First-principles data

With PBEsol on HSE06 geometries, we obtain for a gallium–gallium defect pair (Ga<sub>As</sub>–Ga<sub>As</sub>) in GaAs (charge +1, spin 1/2, about Cs symmetry, nucleus: Ga with 3 As at 2.45 to 2.54 Å and 1 Ga at 2.56 Å, 5.14 Å from the atom with the most spin) (remark: the ground state is unsure; the isotropic part lacks core polarization) an isotropic ⁶⁹Ga hyperfine coupling a of -14.7 MHz and an axial ⁶⁹Ga hyperfine coupling b (A∥ = a + 2b) of -1.11 MHz. Calculations on the etch step (*Si)2SnF2 → the surface without it + SnF2(g) (SnF2 leaving; once the site has reacted with 1 F2; Sn in place of the reacting Si atom) on F-terminated Si(100)-(2×1) (one F per dimer atom) (supercell cross-section 1.18 nm²) with r2SCAN+rVV10 (remark: this method missed its lab check on desorption; the product is barely a minimum) yield a desorption energy of the gaseous product of 0.81 eV. With PBE0-D3(BJ)//ωB97X-D3(BJ), we obtain for the gas-phase dissociative electron attachment e⁻ + Cr(CO)4(NH3) → Cr(CO)4⁻ + NH3 (remark: not checked against measurements) a thermochemical threshold energy at 0 K of -0.44 eV. Calculations on SiHCl<sub>2</sub>/Mo<sub>3</sub>Si(110) (Si-terminated, Si precoverage 8.9 nm⁻²) (cell cross-section 1.35 nm^2) with RPBE//rev-vdW-DF2 (remark: the same calculation in rev-vdW-DF2 missed its lab check on clean surfaces) yield a formation energy (against HCl(g), SiH4(g) and H2(g)) of -1.75 eV and a change in adsorption energy from the clean surface (positive if weaker) of 0.27 eV. With r2SCAN, we obtain for polar orthorhombic (Pca21) Hf0.5Zr0.5O2 with Ba on 6.25% of the cation sites and compensating vacancies on 3.12% of the O sites ((111) film at -2% biaxial strain, one quasi-random Hf15Zr15Ba2O62 cell, uniform polarization reversal with oxygen crossing the cation planes, through Pbcm) (remark: the same calculation in r2SCAN+rVV10 missed its lab check; real films switch at far lower fields) an intrinsic coercive field from the path's steepest slope (forward) of 15.8 MV/cm and an intrinsic coercive field from the path's steepest slope (backward) of 17.4 MV/cm. With PBEsol, we obtain for the band of the O-H stretch of weakly hydrogen-bonded OH bonded to Si (2 modes per cell) at the reacting site before the step O-H* + O-HfBr3* → (O)2HfBr2* + HBr (earlier: HfBr4 binds at O-H and loses Br as HBr) on amorphous SiO<sub>2</sub> with a surface OH density of 4.1 nm⁻² (supercell cross-section 1.5 nm²) (remark: one small patch, and a learned potential made the glass) a mean length of the stretching bonds of 0.982 Å. With HSE06, we obtain for a vacancy–nitrogen defect pair (Va<sub>As</sub>–N<sub>As</sub>) in AlAs (ground-state configuration along the migration path) (remark: not checked against measurements) a relaxation volume (charge -1, Fermi level at the valence band top) of -58.1 Å³ and a relaxation volume (charge -1, Fermi level at the conduction band bottom) of -54.7 Å³. With ωB97M-V/C-PCM//B3LYP-D4, we obtain for the wet-etch reaction in which liquid water breaks the Si-Si bond of silicon modeled as a Si(SiH<sub>3</sub>)F<sub>2</sub>-SiH<sub>3</sub> cluster (cluster-continuum, 1 added explicit waters, pure H2O, direct pathway without adduct intermediate) (remark: this method missed its lab check) a Gibbs energy barrier at 25 °C (largest rise from the reactants or any minimum reached first) of 120.3 kJ/mol and a log10 of the Eyring rate per bond in s⁻¹ (25 °C, in pure water) of -8.3. Calculations on a silicon–scandium defect pair (Si<sub>Hf</sub>–Sc<sub>Hf</sub>) in o-HfO<sub>2</sub> [Pca2<sub>1</sub>] (most favourable atomic arrangement for each defect charge) with HSE06 (remark: not checked against measurements) yield a transition level above valence band (-1/-2) of 5.02 eV, a pressure coefficient of the transition level's height above the valence band (-1/-2) of 38 meV/GPa and a pressure coefficient of the transition level's depth below the conduction band (-1/-2) of -30 meV/GPa. With rev-vdW-DF2, we obtain for the reaction Al(CH3)2Cl* → Al(CH3)2* + Cl* on Al/Ir-terminated IrAl(110) precovered with 2.9 PF3 per nm² (1.02 nm² cell) (remark: this method missed its lab check on clean surfaces' barriers; a bond is so stretched that an adsorbate may be little more than its pieces; it may split as it lands; no saddle was found on the path) an energy of the proposed path's top above the adsorbed reactant of 0.42 eV. With optB88-vdW//rev-vdW-DF2, we obtain for cyclo[C(CO)CHCHCHCH] adsorbed on Pt(111) (remark: the same calculation in rev-vdW-DF2 missed its lab check) an adsorption energy (negative if bound) of -3.01 eV and a formation energy (against H2O(g), CH4(g) and H2(g)) of 6.05 eV. With r2SCAN, we obtain for diffusion of the interstitial H along the coincidence interface of NiAl(110) with Ru(0001) (coincidence lattice with 8:15 surface cells, θ = 30°, ε(Ru) = -0.2%, -2.2%) (remark: this method missed its lab check; an idealized interface) a migration barrier (along [001]) of 0.48 eV, a migration barrier (along [1-10]) of 0.38 eV, a migration barrier in the easiest direction minus the bulk's of -0.18 eV and a migration barrier in the easiest direction minus the bulk's, plus the segregation energy of -0.78 eV. Calculations on interstitially incorporated H close to where an amorphous HfO<sub>2</sub> film meets a single layer of WS<sub>2</sub> (0.4 Å from interface 2 on the monolayer WS<sub>2</sub> side, q = +1: bonded to 1 O, q = -1: bonded to 1 Hf) with HSE06+D3(BJ) (remark: one site in one model) yield a length of the H atom's shortest bond, to S (charge state 0) of 1.399 Å, an intrinsic atomic orbital (IAO) charge of the H atom (charge state 0) of 0.06 e and a largest Hirshfeld spin of one atom, on W (charge state 0) of 0.51 μB. Calculations on the reaction [Sr(H<sub>2</sub>O)<sub>9</sub>]²⁺ + C<sub>3</sub>H<sub>2</sub>O<sub>4</sub>²⁻ ⇌ [Sr(C<sub>3</sub>H<sub>2</sub>O<sub>4</sub>)(H<sub>2</sub>O)<sub>7</sub>] + 2 H<sub>2</sub>O in aqueous solution (ligand, in any protonation state: malonate) with PBE0-D3(BJ)/SMD//B3LYP-D4 with 12 explicit outer waters (remark: the same calculation in ωB97M-V/SMD missed its lab check; the method's mean absolute error on like measurements is 3.3 log units) yield a log10 of the binding constant at 25 °C of 5.4. With PBE0-D3(BJ)//ωB97X-D3(BJ), we obtain for the gas-phase EI fragmentation pathway Fe(C<sub>6</sub>H<sub>6</sub>)(C<sub>4</sub>H<sub>6</sub>) + e⁻ → [Fe(C<sub>4</sub>H<sub>6</sub>)]⁺ + C<sub>6</sub>H<sub>6</sub> + 2e⁻ (ligand: butadiene) (remark: not checked against measurements; the double hybrid and the other functionals disagree) a thermochemical threshold energy at 0 K of 7.90 eV. With PBEsol, we obtain for randomly distributed substitutional Re on Rh sites in cubic Rh [Fm-3m] (c = 2.9/100 per lattice site) a density of 13.0 g/cm³ and a volume change from the perfect crystal with as many sites (uncertain by 0.5 points or more) of 0.2 %. Calculations on the reaction of H<sub>3</sub>O⁺(aq) with the SiO<sub>2</sub> model cluster SiF<sub>3</sub>-OSi(OH)<sub>3</sub> that hydrolyzes the Si–O bond (associative attack at 1 molar etchant, with 2 more water molecules included explicitly) with ωB97M-V/C-PCM//B3LYP-D4 (remark: this method missed its lab check; the change with temperature is unreliable; probably too high, as the hydronium must stay beside the bond) yield a log10 of the Eyring rate per bond in s⁻¹ (80 °C, 1 mol/L of etchant) of 0.0 and a log10 of the Eyring rate per bond in s⁻¹ (160 °C, 1 mol/L of etchant) of 0.5. With HSE06, we obtain for C on N's site next to Mg on Si's site in beta-Si3N4 [P63/m] (charge 0, spin 1/2, on the N site with 3 Si at a mean 1.73 Å, about C1 symmetry, nucleus: C with 1 N at 1.53 Å, 2 Si at 1.91 Å and 1 Mg at 2.27 Å, part of the defect and with the most spin) an isotropic ¹³C hyperfine coupling a of 91.7 MHz, an axial ¹³C hyperfine coupling b (A∥ = a + 2b) of 67.6 MHz, a net spin on the atom (in its Voronoi cell) of 0.678 electrons, a net s spin on the atom (in its PAW sphere) of 0.026 electrons and a net p spin on the atom (in its PAW sphere) of 0.370 electrons. With r2SCAN-D4/SMD//B3LYP-D4, we obtain for the aqueous oxidation of the Si-Ge bond of Si(OH)F2-GeH3 (a cluster model of SiGe) by HO2⁻ (3 further explicit waters, etchant at 1 mol/L, multistep oxidation) (remark: this method missed its lab check; another of the molecules may react from a side branch more easily; rough, as its top isn't a saddle; ωB97M-V's barriers for Ge and SiGe are far above those from measured etch rates) a Gibbs energy barrier at 25 °C (largest rise from the reactants or any minimum reached first) of 42.6 kJ/mol and a log10 of the Eyring rate per bond in s⁻¹ (25 °C, 1 mol/L of etchant) of 5.3. With HSE06 on r2SCAN+rVV10 geometries, we obtain for hexagonal WSe<sub>2</sub> [P6<sub>3</sub>/mmc] (2H structure, tensile strain applied along [10-10], other strain components free to relax) (remark: on a coarse k-mesh that may miss the band edges) a band gap (at r2SCAN+rVV10's highest stress) of 0.86 eV. Calculations on rhenium at the zirconium position in cubic ZrN [Fm-3m] with r2SCAN yield a Bader charge of Re of 0.99 e, a magnetic moment of Re of 0 μB and a shortest Re-N distance of 2.29 Å. With r2SCAN+rVV10, we obtain for (La_Hf, V_O) defect pair at the 180° domain wall parallel to (100) in the polar orthorhombic Pca2₁ phase of HfO<sub>2</sub> (tetragonal component reversed, polar layers kept in register, charge +1, sites (0, 0, 0) and (-0.25, -0.25, 0.25) in fractional coordinates of the non-polar parent cell, O site coordination 3, 51 Å² of wall for each defect, switching path with O crossing the cation plane) (remark: not checked against measurements) a barrier for the same area of wall without the defect of 0.097 eV. With r2SCAN, we obtain for an O atom (bonded to 2 In and 1 Ga; 2.21 Å from the defect) at interstitial H (charge +1; as a hydroxyl; nearest metals Ga at 2.5 Å, In at 2.6 Å, In at 2.8 Å, In at 2.8 Å and In at 3.1 Å) in amorphous In-Ga-Zn oxide (In:Ga:Zn = 2:3:1) (remark: not checked against measurements; a learned potential made the glass; without the cell's charged background, about 0.2 eV higher per unit of positive charge; with the core hole its sign may differ) an initial-state O 1s binding-energy shift (relative to its element's mean in the defect-free film) of -0.04 eV and an initial-state O 1s binding-energy shift (relative to the same atom without the defect) of 0.02 eV. With PBEsol on HSE06 geometries, we obtain for Ir on Ga's site in wurtzite GaN [P63mc] (charge +1, spin 1/2, about Cs symmetry, nucleus: Ga with 4 N at 1.93 to 1.99 Å, 3.19 Å from the atom with the most spin, mean of 2 alike) (remark: the isotropic part lacks core polarization) an isotropic ⁶⁹Ga hyperfine coupling a of -7.92 MHz and an axial ⁶⁹Ga hyperfine coupling b (A∥ = a + 2b) of 0.86 MHz.